Simulation summary

- W(110) (clean surface), reaction CH3SO3* → CH3* + SO2* + O* at a full inhibitor layer of methanesulfonic acid (bound by MeSO3H → CH3SO3* + ½ H2; 6.1 per nm²), 1.48 nm² surface unit cell: transition-state theory on optB88-vdW//r2SCAN+rVV10 (remark: r2SCAN+rVV10 missed its lab check on layers' densities and losses; faster ways of decomposing weren't searched; other bonds change too; the product can fall back, so it assumes a further step that takes 1 s; the products may lie far above their lowest places; with estimated vibrations) log10 of the net rate per site in s⁻¹ at 150 °C, ignoring competing reactions -10.1, log10 of the net rate per site in s⁻¹ at 250 °C, ignoring competing reactions -8.1, log10 of the net rate per site in s⁻¹ at 350 °C, ignoring competing reactions -6.7, log10 of the net rate per site in s⁻¹ at 450 °C, ignoring competing reactions -5.7
- Cl-terminated monoclinic HfO₂(1̄11) (2.3 terminal and 6.9 bridging Cl nm⁻²), reaction Ru(tmm)(CO)3 → Ru(tmm)(CO)2* + CO (Ru(tmm)(CO)3 = tricarbonyl(trimethylenemethane)ruthenium), 1.31 nm² slab cell, gas phase at 10 Pa: transition-state theory on HSE06-D3(BJ)//r2SCAN+rVV10 (remark: r2SCAN+rVV10 missed its lab check on sticking probabilities; includes the strain of a crowded layer) log10 of the net rate per site in s⁻¹ at 150 °C, ignoring competing reactions -15.7, log10 of the net rate per site in s⁻¹ at 250 °C, ignoring competing reactions -12.5, log10 of the net rate per site in s⁻¹ at 350 °C, ignoring competing reactions -10.3, log10 of the net rate per site in s⁻¹ at 450 °C, ignoring competing reactions -8.7
- Ru(0001) (clean surface), reaction [C2H3O2]* + CoCp(CO)2 → [C2H3O2]Co(C5H5)(CO)* + CO (CoCp(CO)2 = dicarbonyl(cyclopentadienyl)cobalt) at a full inhibitor layer of acetic acid (bound by AcOH → C2H3O2* + ½ H2; 7.6 per nm²), 1.57 nm² slab cell, gas phase at 10 Pa: transition-state theory on r2SCAN+rVV10 (remark: not checked against measurements; its electronic state is in doubt; with estimated vibrations) log10 of the net rate per site in s⁻¹ at 150 °C, ignoring competing reactions -25.1, log10 of the net rate per site in s⁻¹ at 250 °C, ignoring competing reactions -20.6, log10 of the net rate per site in s⁻¹ at 350 °C, ignoring competing reactions -17.5
- hydroxylated monoclinic ZrO2(-111), with 4.5 bridging OH per nm², carrying the product of Ru(dmbd)(CO)3 → Ru(dmbd)(CO)2* + CO, reaction Ru(dmbd)(CO)2* + H2 → Ru(dmbd)(CO)2(H2) (which leaves the surface), 1.33 nm² slab cell, gas phase at 10 Pa: transition-state theory on ωB97M-V//r2SCAN+rVV10 (remark: not checked against measurements) log10 of the net rate per site in s⁻¹ at 150 °C, ignoring competing reactions -2.6, log10 of the net rate per site in s⁻¹ at 250 °C, ignoring competing reactions -1.2, log10 of the net rate per site in s⁻¹ at 350 °C, ignoring competing reactions -0.3, log10 of the net rate per site in s⁻¹ at 450 °C, ignoring competing reactions 0.4
- bare TiN(100), reaction [C6H5N]H* + NiCp2 → [C6H5N]Ni(C5H5)* + CpH (NiCp2 = bis(cyclopentadienyl)nickel) at a full inhibitor layer of aniline (bound by aniline → C6H6N* + ½ H2; 4.5 per nm²), less one molecule per cell,, 1.78 nm² cell, gas at 10 Pa: transition-state theory on optB88-vdW//r2SCAN+rVV10 (remark: not checked against measurements; a spectator ligand has slipped on or left its metal; with estimated vibrations) log10 of the net rate per site in s⁻¹ at 150 °C, ignoring competing reactions -24.4, log10 of the net rate per site in s⁻¹ at 250 °C, ignoring competing reactions -19.7, log10 of the net rate per site in s⁻¹ at 350 °C, ignoring competing reactions -16.5
- amorphous MoO3 with 4.1 OH per nm² (a model of molybdenum's native oxide), reaction O-H* + Ru(tmm)(CO)3 → O-Ru(CO)3(tmm·H)* (Ru(tmm)(CO)3 = tricarbonyl(trimethylenemethane)ruthenium) at a full inhibitor layer of pyridine (bound by pyridine → C5H4N* + H*; 2.0 per nm²), less one molecule per cell,, 1.46 nm² cell, gas at 10 Pa: transition-state theory on optB88-vdW//r2SCAN+rVV10 (remark: not checked against measurements; a structure isn't fully relaxed; from a constrained structure, not a true saddle; one patch of a glass that a learned potential made; the product can fall back, so it assumes a further step that takes 1 s; with estimated vibrations) log10 of the net rate per site in s⁻¹ at 150 °C, ignoring competing reactions -1.5, log10 of the net rate per site in s⁻¹ at 250 °C, ignoring competing reactions -3.8, log10 of the net rate per site in s⁻¹ at 350 °C, ignoring competing reactions -5.3
- a-Si₃N₄ with 4.3 NH₂/nm² and 4.3 NH/nm², reaction N-[C6H12BO2]* + Ru(EtCp)2 → N-Ru(EtCp)* + [C6H12BO2]EtCp (Ru(EtCp)2 = bis(ethylcyclopentadienyl)ruthenium) at a full inhibitor layer of pinacolborane (bound by HBpin + H* → BC6H12O2* + H2; 1.7 per nm²), 1.16 nm² slab cell, gas phase at 10 Pa: transition-state theory on optB88-vdW//r2SCAN+rVV10 (remark: not checked against measurements; from a constrained structure, not a true saddle; its edge-sharing tetrahedra may be unusually reactive; one patch of a glass that a learned potential made; the final products' energy is unknown; the slab has a lower form; with estimated vibrations) log10 of the net rate per site in s⁻¹ at 150 °C, ignoring competing reactions -62.3, log10 of the net rate per site in s⁻¹ at 250 °C, ignoring competing reactions -50.7, log10 of the net rate per site in s⁻¹ at 350 °C, ignoring competing reactions -42.8
- Cu(111) (clean surface), reaction Ru(tmm)(CO)3 → Ru(tmm)(CO)2* + CO* (Ru(tmm)(CO)3 = tricarbonyl(trimethylenemethane)ruthenium) at a full inhibitor layer of butanoic acid (bound by nPrCOOH → C4H7O2* + ½ H2; 6.1 per nm²), less one molecule per cell,, 1.48 nm² slab cell, gas phase at 10 Pa: transition-state theory on rev-vdW-DF2//r2SCAN+rVV10 (remark: not checked against measurements; an unconfirmed saddle; the inhibitors move aside, over an unknown barrier; the product can fall back, so it assumes a further step that takes 1 s; with estimated vibrations) log10 of the net rate per site in s⁻¹ at 150 °C, ignoring competing reactions -38.8, log10 of the net rate per site in s⁻¹ at 250 °C, ignoring competing reactions -33.9, log10 of the net rate per site in s⁻¹ at 350 °C, ignoring competing reactions -30.6
- AlN(0001), with NH2 on three in four of the top Al atoms and NH3 on the rest, carrying the product of Mo(cht)(CO)3 → Mo(cht)(CO)2* + CO, reaction Mo(cht)(CO)2* + H2 → Mo(cht)(CO)2(H2) (which leaves the surface), 1.00 nm² slab cell, gas phase at 10 Pa: transition-state theory on ωB97M-V//r2SCAN+rVV10 (remark: not checked against measurements; a higher saddle may lie on the way; an unconfirmed saddle; the polar slab has an unscreened field) log10 of the net rate per site in s⁻¹ at 150 °C, ignoring competing reactions -3.7, log10 of the net rate per site in s⁻¹ at 250 °C, ignoring competing reactions -2.2, log10 of the net rate per site in s⁻¹ at 350 °C, ignoring competing reactions -1.1, log10 of the net rate per site in s⁻¹ at 450 °C, ignoring competing reactions -0.4
- amorphous SiO₂ with 4.1×10¹⁴ OH/cm², reaction C6H15Si* + H2 → C6H16Si + H* at a full inhibitor layer of butyl(dimethylamino)dimethylsilane (bound by SiMe2(nBu)(NMe2) + H* → SiC6H15* + C2H7N; 2.1 per nm²), 1.45 nm² slab cell, gas phase at 10 Pa: transition-state theory on ωB97M-V//r2SCAN+rVV10 (remark: r2SCAN+rVV10 missed its lab check on layers' densities and losses; one patch of a glass that a learned potential made; the slab has a lower form) log10 of the net rate per site in s⁻¹ at 150 °C, ignoring competing reactions -29.8, log10 of the net rate per site in s⁻¹ at 250 °C, ignoring competing reactions -23.7, log10 of the net rate per site in s⁻¹ at 350 °C, ignoring competing reactions -19.5, log10 of the net rate per site in s⁻¹ at 450 °C, ignoring competing reactions -16.5
- Si0.5Ge0.5(100), with OH on each dimer's Si and H on its Ge, on alternate sides of the row, reaction O-[C3H9Si]* + MoCl5 → O-MoCl4* + [C3H9Si]Cl at a full inhibitor layer of (dimethylamino)trimethylsilane (bound by SiMe3(NMe2) + H* → SiC3H9* + C2H7N; 3.3 per nm²), less one molecule per cell,, 1.22 nm² cell, gas at 10 Pa: transition-state theory on r2SCAN+rVV10 (remark: not checked against measurements; an electron may have moved between the precursor and the surface; one random arrangement of the alloy; with estimated vibrations) log10 of the net rate per site in s⁻¹ at 250 °C, ignoring competing reactions -13.3, log10 of the net rate per site in s⁻¹ at 400 °C, ignoring competing reactions -10.5, log10 of the net rate per site in s⁻¹ at 550 °C, ignoring competing reactions -8.7
- amorphous WO3 with 4.1 OH per nm² (a model of tungsten's native oxide), carrying the product of Mo(PhEt)2 → Mo(PhEt)* + PhEt, reaction Mo(PhEt)* + H2 → MoH(PhEt·H)*, 1.46 nm² slab cell, gas phase at 10 Pa: transition-state theory on r2SCAN+rVV10 (remark: not checked against measurements; a higher saddle may lie on the way; a lower path may exist; one patch of a glass that a learned potential made; the precursor's own reaction is doubtful; the product can fall back, so it assumes a further step that takes 1 s; with estimated vibrations) log10 of the net rate per site in s⁻¹ at 150 °C, ignoring competing reactions -12.8, log10 of the net rate per site in s⁻¹ at 250 °C, ignoring competing reactions -12.3, log10 of the net rate per site in s⁻¹ at 350 °C, ignoring competing reactions -11.9, log10 of the net rate per site in s⁻¹ at 450 °C, ignoring competing reactions -11.7
- amorphous Al₂O₃ with 7.2×10¹⁴ OH/cm², reaction C6H12BO3* + H* → C6H13BO3 at a full inhibitor layer of pinacolborane (bound by HBpin + H* → BC6H12O2* + H2; 2.7 per nm²), 1.11 nm² surface unit cell: transition-state theory on r2SCAN+rVV10 (remark: this method missed its lab check on layers' densities and losses; one patch of a glass that a learned potential made; the slab has a lower form) log10 of the net rate per site in s⁻¹ at 150 °C, ignoring competing reactions 2.0, log10 of the net rate per site in s⁻¹ at 250 °C, ignoring competing reactions 5.3, log10 of the net rate per site in s⁻¹ at 350 °C, ignoring competing reactions 7.4, log10 of the net rate per site in s⁻¹ at 450 °C, ignoring competing reactions 8.6
- Mo(110) (clean surface), reaction Ta(NtBu)(NMe2)3 → C10H26N4Ta* + H* (by C-H scission; Ta(NtBu)(NMe2)3 = (tert-butylimido)tris(dimethylamido)tantalum) at a full inhibitor layer of butanethiol (bound by BuSH → C4H9S* + ½ H2; 5.9 per nm²), less one molecule per cell,, 1.54 nm² slab cell, gas phase at 10 Pa: transition-state theory on rev-vdW-DF2//r2SCAN+rVV10 (remark: not checked against measurements; from a constrained structure, not a true saddle; its electronic state is in doubt; the final products' energy is unknown; with estimated vibrations) log10 of the net rate per site in s⁻¹ at 150 °C, ignoring competing reactions -42.8, log10 of the net rate per site in s⁻¹ at 250 °C, ignoring competing reactions -35.9, log10 of the net rate per site in s⁻¹ at 350 °C, ignoring competing reactions -31.1